Computed values

## FeB-type HfSi (Pnma), (100) surface, 3.4 Å film
DFT (r2SCAN) results
surface energy: 2.56 J/m2

## Ge2Si (#119), (100) surface plane, 8.0 Å film, hydrogen-capped
PET-MAD-S 1.6 (machine-learned potential) results
surface energy relative to the bulk and H2 molecules: 0.357 J/m²

## Al16Ir7Ti6 (#225), Ti_Al[0] (13-fold site), 29-atom cell
DFT (LDA) results
density of states within about 0.4 eV of the Fermi level: 0.497 states/eV per atom

## HfNbTe4 (#187), Te_Nb[0], 24-atom cell, from the pure elements
rev-vdW-DF2 results
formation energy: 1.96 eV

## Nb2Ta2CN3 (#12), (010) surface plane, 6.0 Å film
DFT (r2SCAN) results
remark: doubtful: it includes the strain energy of another functional's geometry
surface energy: 2.87 J/m2

## InSc2N3 (#71), (001) surface plane, 19.4 Å film
PET-OMAD-S (machine-learned potential) results
surface energy: 2.71 J/m2

## GaSc2N3 (#164), (10-10) surface plane, 5.4 Å film
DFT-PBE results
computed band gap: 2.01 eV

## theta-Al2O3
DFT-PBE results
bulk modulus: 184 GPa
experimental value: Al2O3 (phase not stated): bulk modulus 250 GPa (298 K, adiabatic)

## Fe, film, in (110) orientation,, about 8 Å thick, with Ru for the outermost Fe
DFT-PBE results
work function: 5.21 eV

## Hf6CN5 (#10)
vdW-DF2 results
density of states within about 0.4 eV of the Fermi level: 0.275 states/eV per atom

## Ga3Al3As4P2 (#8)
PET-MAD-S 1.6 (machine-learned potential) results
bulk modulus: 70 GPa

## Zn3CoO4 (#6), Mg_Zn (site 3 of 3), 1 in 12
DFT-PBE results
net spin moment of the cell: 0.000 μB
largest spin moment on one atom: 2.448 μB

## cubic Sn3Y, Sn_i[0], 32-atom cell
DFT-PBEsol results
density of states within about 0.4 eV of the Fermi level: 0.515 states/eV per atom

## SnSi5C6 (#157), (10-10) surface plane, 4.8 Å film
DFT-PBE results
mean distance to the nearest neighbour: 1.833 Å
distance between the film's outermost nuclei: 3.573 Å
shortest distance between two atoms: 1.766 Å

## NbTaO2S2 (#8), atomically thin sheet, 1 layer
PBE+D3(BJ) results
formation energy: -1.64 eV/atom

## Al3GaZn2O8 (#166), V_Zn[0], 28-atom cell, from the pure elements
r2SCAN+rVV10 results
remark: doubtful: it includes the strain energy of another functional's geometry
formation energy: 7.07 eV

## NbYO4 (#13), H_i[0], 24-atom cell, from the pure elements
DFT-PBEsol results
remark: doubtful: it includes the strain energy of another functional's geometry
formation energy: 1.27 eV

## AlGa2As2Sb (#31)
PET-OMAD-S (machine-learned potential) results
volume: 24.6 Å³/atom

## Sn2Cd3Ag3 (#25)
PET-OMat-S (machine-learned potential) results
bulk modulus: 51 GPa

## Co2GeSi (#4), (001) surface plane, 17.9 Å film
DFT-PBEsol results
work function: 4.60 eV

## CSi3 (#156), As_C (site 1 of 2), 1 in 8
GFN1-xTB (tight binding) results
density of states within about 0.4 eV of the Fermi level: 0.129 states/eV per atom

## beta1-Ni3Si, (111) surface plane, 8.0 Å film
RPBE results
density of states within about 0.2 eV of the Fermi level: 1.020 states/eV per atom

## AlWTiC (#164)
DFT (LDA) results
lattice constant a: 2.985 Å
lattice constant c: 13.43 Å

## FeSi-type CoGe, (001) surface plane, 9.3 Å film
PET-OMAD-S (machine-learned potential) results
surface energy: 1.50 J/m2